| Crystal | Symmetry | System | Method | Remark | Result |
|---|---|---|---|---|---|
| NO on aminated m-HfO2(001) (3.8 bridging NH2 and 3.8 bridging OH per nm²) | - | not dissociated, surface concentration 0.95E14 cm-2 | r2SCAN+rVV10 | not checked against measurements; the surface is metastable, as it has a lower form | E_ad (negative values indicate attraction to the surface) -0.46 eV |
| CuAu-I ordered InGaAs2 | P-4m2 | Te on As's site next to a vacancy of Ga, In and Ga in alternate (001) planes (the real alloy is mostly random), charge -2 | r2SCAN meta-GGA | such values missed their lab check, which had only other elements; one k-point can split like atoms by about 0.3 eV | initial-state ΔBE(Ga 2p) vs. defect-free crystal (single atom at r = 5.1 Å from defect center) -0.62 eV |
| conversion of HF and Ge(OH)(OGeOH) to GeF(OH) and Ge(OH)2 in an aqueous medium | - | 1 M in pure H2O, no dissociation, no explicit solvent waters | ωB97M-V/SMD//B3LYP-D4 | checked against only a few measurements; the continuum hydrates HF too weakly | reaction free energy at 25 °C -41.4 kJ mol⁻¹; electronic energy change of the reaction -34.4 kJ mol⁻¹ |
| amorphous In-Ga-Zn-O (In:Ga:Zn = 5:1:3) | - | Zn atom (bonded to 5 O at 2.01 to 2.27 Å), quenched structure 6, no defects | r2SCAN with semicore states | such values missed their lab check; a learned potential made the glass | zinc-67 quadrupolar coupling C_Q 11.2 MHz |
| Zn4SeS3 | P-43m, cubic | molybdenum-on-zinc substitution, atomically ordered alloy, each species in equilibrium with its pure elemental phase | HSE06 hybrid DFT | a hybrid suits this metal reservoir poorly; not checked against measurements | midgap formation energy 2.99 eV; preferred defect charge q with the electron chemical potential at mid-gap 1 e; formation energy at the VBM for charge state +2 0.44 eV; formation energy at the VBM for charge state +1 1.47 eV; formation energy at the VBM for charge state 0 3.24 eV; formation energy at the VBM for charge state -1 5.86 eV |
| N substituting for O close to the interface between amorphous Al2O3 and bixbyite In2O3(001) | - | 2.5 Å from interface 1, on the bixbyite In2O3 side | TASK | one site in one model; shallow levels aren't counted; includes a wider rearrangement of the stack; a more oxidized form may be more stable | equilibrium charge state (E_F at the VBM of bixbyite-phase In2O3) 5 e |
| pristine AlN(10-10) | - | ordered monolayer of the phosphonic acid C12H24F3O3P (R-PO(OH)2 → RPO3H* + H*, R = 12,12,12-trifluorododecyl, H* on a surface anion) | optB88-vdW on rev-vdW-DF2 geometries | this kind of calculation missed its lab check; at one density or more, protons moved, so the layer isn't quite the equation's product; at one density or more, the molecules pull a cation off the surface, and may etch it | packing density with the lowest energy per molecule among 2.59, 3.24 and 4.32 3.24 molecules/nm² |
| Sc/Si-terminated ScSi(010) (axes c < a < b) with adsorbed cyclo[C(CH3)CH2CH2CH2CH2] | - | - | rev-vdW-DF2 | - | shortest C-Sc distance (adsorbate C, surface Sc) 2.36 angstrom; d_max(C-C) within the adsorbate 1.55 angstrom |
| amorphous In-Ga-Zn-O (In:Ga:Zn = 1:1:4) | - | H atom (of a hydroxyl; nearest O at 0.986 and 1.82 Å; its O has Ga at 1.87 Å (which has 4 O), Zn at 2.10 Å (4 O), Zn at 2.25 Å (4 O)) at interstitial H (charge -1; as a hydroxyl; nearest metals Ga at 2.4 Å, Ga at 2.6 Å, Ga at 2.6 Å, Zn at 2.7 Å and Zn at 2.8 Å) | LAK on r2SCAN geometries | such values missed their lab check, which had only other elements; a learned potential made the glass; it may ionize in a larger cell; metals trap two of the electrons, and in HSE06 such forms are almost never as stable as charge +1; includes a lasting rearrangement of the glass | electric quadrupole coupling constant C_Q of the ²H nucleus 0.225 MHz; electric field gradient asymmetry parameter 0.08 |
| RuAl(110) with a terrace Cl coverage of 4.0 nm⁻² | - | etch step *RuCl + *Cl → RuCl2(g) (the Ru is an adatom, and takes Cl from the terrace), periodic surface cell, 1.00 nm² in area | r2SCAN+rVV10 | not checked against measurements; its electronic state is in doubt; r2SCAN+rVV10's magnetism here may be an artefact | ΔE_reaction (product adsorbed, most stable form found) 0.28 eV |
| Pca2₁ Hf0.5Zr0.5O2 with 12.5% Y on cation sites and 6.25% F on anion sites | - | stress-free, Hf14Zr14Y4O60F4 SQS supercell, one configuration | HSE06 hybrid DFT | not checked against measurements | unit-cell dimension a 5.294 angstrom; b-axis lattice constant 5.087 angstrom; c 5.124 angstrom |
| amorphous InGaZnO4 with 6.9 OH groups/nm² | - | C atom (in C3H10NOSn; bonded to 3 H and N; one of 2 alike) of the adsorbed product of the step O-SnMe(NMe2)2* + H2O → O-SnMe(NMe2)(OH)* + HNMe2 (earlier: SnMe(NMe2)3 binds at O-H and loses NMe2 as HNMe2), at a coverage of 0.86/nm² | PBEsol ΔSCF on r2SCAN+rVV10 geometries | not checked against measurements; one small patch, and a learned potential made the glass; the surface is metastable, as it has a lower form; the product may have lower forms | core-level C 1s binding-energy shift (relative to C bonded to 3 H and N in gaseous SnMe(NMe2)3) -0.28 eV |
| reaction Rh(CH2CHCH2)(CO)2* → Rh(CH2CHCH2)(CO)* + CO* on Si-terminated MnP-type RhSi(011) (axes b < a < c) precovered with 3.8 N(CH3)2 per nm² | - | slab area 1.58 × 10⁻¹⁴ cm² per cell | optB88-vdW//rev-vdW-DF2 | the same calculation in rev-vdW-DF2 missed its lab check on clean surfaces' barriers | reaction barrier measured from the adsorbed reactant 0.81 eV; saddle-point energy with respect to the gaseous reactant -1.33 eV |
| (0001) surface of β-Si3N4 bearing 6.0 NH2 and 6.0 NH per square nanometer | - | loss peak (mostly the twist of NH2 bonded to two Si) in the infrared difference spectrum (after less before, reacting groups only, field normal to the surface, 20 cm-1 line width) of the step N-MoF5* + NH3 → N-MoF4(NH2)* + HF (earlier: MoF6 binds at N-H and loses F as HF; one surface proton had also moved), computational cell 1.5 nm² in area | r2SCAN+rVV10 | not checked against measurements; the product may have lower forms | IR int. loss (normalized per cell, height-matched single line) 38 km/mol |
| the aqueous oxidation of the Si-H bond of Si(GeH3)(SiH3)2-H (a cluster model of SiGe) by H2O2 | - | 3 further explicit waters, etchant at 1 mol/L, multistep oxidation | B3LYP-D4/C-PCM | this method missed its lab check | increase in Gibbs energy at 25 °C across the pair of points setting the barrier in ωB97M-V 136.5 kJ mol⁻¹ |
| gas-phase protolysis RhCp(CO)2 + HBr → RhBr(CO)2 + CpH | - | - | transition-state theory with Eckart tunneling on ωB97M-V//ωB97X-D3(BJ) | this method missed its lab check on rates; a lower saddle may exist | log10(k_∞/k_coll) at 100 °C -18.0; log10(k_∞/k_coll) at 200 °C -15.2; log10(k_∞/k_coll) at 300 °C -13.3; log10(k_∞/k_coll) at 400 °C -12.0 |
| SiH4 on the (10-15) surface of ruthenium precovered with 8.9 oxygen atoms per nm² | - | slab area 1.35 × 10⁻¹⁴ cm² per cell | rev-vdW-DF2 | the layer rearranges into a higher form than its reference, and a lower one may exist; it may split as it lands; the search may have missed a lower arrangement of the layer | adsorbate net charge from Bader charge analysis 0.18 e; work function shift upon adsorption -0.13 eV; top harmonic vibrational frequency of the adsorbed species 2136 1/cm |
| amorphous HfO2 sandwiched between TiN(111) electrodes with 5.2 additional O atoms/nm² | - | Hf atom (bonded to 6 O at 2.03 to 2.22 Å; 5.2 Å into the amorphous HfO2 from the electrode's outer plane) in a stack | r2SCAN meta-GGA | one small model of the interface; the stack has a lower, rebuilt form | hafnium net charge from Bader partitioning of the ground-state density 2.39 e |
| bare wurtzite ZnO(10-10) | - | ordered monolayer of the carboxylic acid C8H8O2 (R-COOH → RCOO* + H*, R = benzyl, H* on a surface anion) | optB88-vdW on rev-vdW-DF2 geometries | this kind of calculation missed its lab check | packing density with the lowest energy per molecule among 2.39, 2.98 and 3.98 2.39 molecules/nm² |
| a single Pt adatom on monolayer WSe2 under 3% of biaxial tension | - | - | transition-state theory on HSE06//r2SCAN+rVV10 with r2SCAN+rVV10's prefactor | the same calculation in r2SCAN+rVV10 missed its lab check on barriers | site-to-site jump frequency per path along the easiest direction at 25 °C 1.7 s⁻¹; site-to-site jump frequency per path along the easiest direction at 100 °C 520 s⁻¹; site-to-site jump frequency per path along the easiest direction at 250 °C 370000 s⁻¹; site-to-site jump frequency per path along the easiest direction at 400 °C 1.4e+07 s⁻¹ |
| the first intermediate in the aqueous cleavage of the Ge-O bond of Ge(OH)3-OGe(OH)3 (a cluster model of GeO2) by H3PO4 | - | 4 further explicit waters, etchant at 1 mol/L, associative path; at this point: adduct | B3LYP-D4/C-PCM | - | Ge–O distance to the leaving group 1.808 angstrom |
| Al(C2H5)3* dissociation to Al(C2H5)2* and C2H5* on the Al-terminated Al3Ti(110) surface at a precoverage of 10.0 Cl nm⁻² | - | slab area 1.4 × 10⁻¹⁴ cm² per cell | r2SCAN+rVV10//rev-vdW-DF2 | the same calculation in rev-vdW-DF2 missed its lab check on clean surfaces' barriers; the surface itself rearranges; the layer has a lower arrangement that the search missed; may include a further rebuilding of the surface; no saddle was found on the path | barrier along the proposed path, relative to the adsorbed reactant 0.39 eV |
| indium gallium oxide (amorphous, 1 In per 1 Ga) | - | O atom (neighbours Ga at 1.91 Å (which has 5 O), In at 2.10 Å (5 O), In at 2.12 Å (6 O)), pristine structure from quench run 8, 1 eV line broadening, absolute energy scale set by the measured peak of ZnO | r2SCAN with half a core hole | such values missed their lab check; a learned potential made the glass | O K-edge onset energy (σ = 0.25 Mb) 531.51 eV; O K-edge XAS intensity-weighted average energy (IWAE, 528–548 eV) 538.76 eV; position of the 1st of 4 absorption peaks at the O K edge 534.6 eV; energy of the 2nd of 4 maxima in the oxygen K-edge X-ray absorption spectrum 537.9 eV; oxygen K-edge NEXAFS peak position (3rd peak out of 4) 539.8 eV; E_peak (O K-edge XAS, peak 4 of 4) 543.5 eV |
| the gas-phase abstraction Pt(MeCp)(CH3)3 + F → Pt(MeCp)(CH2)(CH3)2 + HF | - | - | ωB97X-D3(BJ) | - | S(products) − S(reactants) at 298 K and 1 bar 20.0 J/(mol K); ZPE contribution to the enthalpy of reaction -12.3 kJ mol⁻¹ |